Computed values

r2SCAN meta-GGA run on orthorhombic Al4ZrGeS10 (Amm2), under biaxial strain of -1% in the (100) plane finished: cell volume per atom = 20 Å³ per atom
SevenNet-l3i5 (machine-learned potential) run on cubic HfRhCoGa (F-43m) finished: elastic modulus C11 = 172.2 GPa, elastic modulus C12 = 180.1 GPa, elastic modulus C44 = 37.78 GPa
DFT (PBEsol) run on monoclinic Zr5VC6 (C2/m) finished: cell volume per atom = 12 Å³ per atom
DFT-LDA run on monoclinic Ag3InP2O8 (C2/m) finished: electron effective mass = 0.43 m0